Calculated properties

underdense amorphous InGaZnO₄ of density 5.24 g/cm³, O atom (bonded to 2 In and 1 Zn; 3.67 Å from the defect) at an O vacancy (charge +2; the missing O was bonded to 1 Ga and 2 Zn; nearest metals Zn at 2.1 Å, Zn at 3.1 Å, Zn at 3.3 Å, Zn at 3.4 Å and In at 3.4 Å) by r2SCAN (remark: not checked against measurements; a learned potential made the glass; includes a lasting rearrangement of the glass; without the cell's charged background, about 0.2 eV higher per unit of positive charge; with the core hole its sign may differ) → initial-state O 1s binding energy relative to the average for oxygen in the defect-free film -0.19 eV, O 1s binding energy shift without final-state effects, relative to the same atom in the absence of the defect 0.28 eV